RPBE gives CsCl-type RuAl an electronic DOS in a window of about ±0.2 eV centered on the Fermi energy of 0.807 states/eV per atom and a mean Fermi speed of 5.474 10⁵ m/s.
PBE predicts that a (001)-cut slab of Nb (thickness: approx. 12 Å) has an electronic DOS in a window of about ±0.2 eV centered on the Fermi energy of 1.321 states/eV per atom.
PBE predicts that the (11-20) facet of MgRuN2 [R3m] (6.5 Å slab) has an electronic DOS in a window of about ±0.2 eV centered on the Fermi energy of 0.489 states/eV per atom.
PBE predicts that LaPdGa3 [I-4m2] has an electronic DOS in a window of about ±0.2 eV centered on the Fermi energy of 0.401 states/eV per atom.
WC gives the (010) facet of FeSb2 [Pnnm] (9.6 Å slab) (remark: doubtful) an electronic DOS in a window of about ±0.2 eV centered on the Fermi energy of 0.804 states/eV per atom.
LDA predicts that the (110) facet of Heusler MnNi2Ge (4.1 Å slab) has an electronic DOS in a window of about ±0.2 eV centered on the Fermi energy of 0.683 states/eV per atom, a spin polarisation near the Fermi level of -6.07 % and a largest single-site spin moment (m_max) of 4.242 μB.
PBEsol gives the (100) surface of PdNi5 [C2/m] (15.1 Å film) an electronic DOS in a window of about ±0.2 eV centered on the Fermi energy of 1.709 states/eV per atom, a spin polarisation near the Fermi level of -78.78 % and a largest single-site spin moment (m_max) of 0.815 μB.
PBE gives the (001) facet of RuCu2 [I4/mmm] (5.8 Å slab) an electronic DOS in a window of about ±0.2 eV centered on the Fermi energy of 0.895 states/eV per atom.
LDA predicts that the (10-10) facet of hexagonal NiSe (6.3 Å slab) (remark: doubtful) has an electronic DOS in a window of about ±0.2 eV centered on the Fermi energy of 0.772 states/eV per atom.
LDA gives the (11-20) facet of Ni3Ge2 [P-6m2] (7.7 Å slab) an electronic DOS in a window of about ±0.2 eV centered on the Fermi energy of 0.598 states/eV per atom.
optB88-vdW gives the (110) facet of rock-salt TaC [Fm-3m] (7.9 Å slab) an electronic DOS in a window of about ±0.2 eV centered on the Fermi energy of 0.457 states/eV per atom.
PBEsol gives W2GeSi3 [Amm2] (remark: doubtful) an electronic DOS in a window of about ±0.2 eV centered on the Fermi energy of 0.121 states/eV per atom.
r2SCAN+rVV10 gives the (110) facet of LiCdPtSn [F-43m] (9.2 Å slab) an electronic DOS in a window of about ±0.2 eV centered on the Fermi energy of 0.306 states/eV per atom.
LDA gives the (001) facet of LiZn [Fd-3m] (4.5 Å slab) an electronic DOS in a window of about ±0.2 eV centered on the Fermi energy of 0.408 states/eV per atom.
PBE+D3(BJ) predicts that the (100) surface of AgInSe2 [P4/nmm] (3.9 Å film) has an electronic DOS in a window of about ±0.2 eV centered on the Fermi energy of 0.214 states/eV per atom.
PBE gives the (001) surface of PtSn4 [Ccce] (6.4 Å film) an electronic DOS in a window of about ±0.2 eV centered on the Fermi energy of 0.492 states/eV per atom.
r2SCAN gives the (010) surface of HfFeSi [Pnma] (7.9 Å film) (remark: doubtful) an electronic DOS in a window of about ±0.2 eV centered on the Fermi energy of 0.844 states/eV per atom.
PBE predicts that the (110) facet of CsCl-type PdCu (6.4 Å slab) (remark: doubtful) has an electronic DOS in a window of about ±0.2 eV centered on the Fermi energy of 0.825 states/eV per atom.
PBE predicts that CoAgCu2 [P4/mmm] has an electronic DOS in a window of about ±0.2 eV centered on the Fermi energy of 0.775 states/eV per atom, a spin polarisation near the Fermi level of -66.59 % and a largest single-site spin moment (m_max) of 1.656 μB.
r2SCAN+rVV10 gives the (10-10) facet of NbSiC2 [P6_3mc] (8.3 Å slab) an electronic DOS in a window of about ±0.2 eV centered on the Fermi energy of 0.307 states/eV per atom.
PBE gives the (110) surface of TiTaSi4 [F222] (8.2 Å film) an electronic DOS in a window of about ±0.2 eV centered on the Fermi energy of 0.512 states/eV per atom.
PBE predicts that a (110) film of RhAl (about 8 Å thick, with Fe for the outermost Al) has an electronic DOS in a window of about ±0.2 eV centered on the Fermi energy of 0.670 states/eV per atom, a spin polarisation near the Fermi level of -24.09 % and a largest single-site spin moment (m_max) of 3.191 μB.
PBEsol gives the (100) surface of monoclinic CoGe [C2/m] (5.8 Å film) an electronic DOS in a window of about ±0.2 eV centered on the Fermi energy of 0.880 states/eV per atom.
optB88-vdW gives the (11-20) facet of BaAg2Ga [R-3m] (6.9 Å slab) an electronic DOS in a window of about ±0.2 eV centered on the Fermi energy of 0.583 states/eV per atom.
LDA gives the (110) surface of Co [Fm-3m] (8.7 Å film) an electronic DOS in a window of about ±0.2 eV centered on the Fermi energy of 1.133 states/eV per atom, a spin polarisation near the Fermi level of -66.86 % and a largest single-site spin moment (m_max) of 1.790 μB.
WC predicts that fluorite-type CoSi2 [Fm-3m] has an electronic DOS in a window of about ±0.2 eV centered on the Fermi energy of 0.354 states/eV per atom and a mean Fermi speed of 7.343 10⁵ m/s.
PBE+D3(BJ) gives a (010)-cut slab of PbBi (thickness: approx. 13 Å, indexing: ordered cell) an electronic DOS in a window of about ±0.2 eV centered on the Fermi energy of 0.498 states/eV per atom.
PBE predicts that TiCrS2 [P-3m1] has an electronic DOS in a window of about ±0.2 eV centered on the Fermi energy of 0.808 states/eV per atom, a mean Fermi speed of 2.991 10⁵ m/s, a spin polarisation near the Fermi level of -13.32 % and a largest single-site spin moment (m_max) of 2.633 μB.
vdW-DF predicts that a (001)-cut slab of Ir (approximately 10 Å thick, with Pt on the outermost Ir sites) has an electronic DOS in a window of about ±0.2 eV centered on the Fermi energy of 1.158 states/eV per atom.
optB88-vdW predicts that SrPd2BiP [I4mm] has an electronic DOS in a window of about ±0.2 eV centered on the Fermi energy of 0.439 states/eV per atom.
r2SCAN predicts that the (111) facet of K [Im-3m] (21.4 Å slab) has an electronic DOS in a window of about ±0.2 eV centered on the Fermi energy of 0.830 states/eV per atom.
r2SCAN predicts that the (100) surface of Al3In [I4/mmm] (10.5 Å film) has an electronic DOS in a window of about ±0.2 eV centered on the Fermi energy of 0.435 states/eV per atom.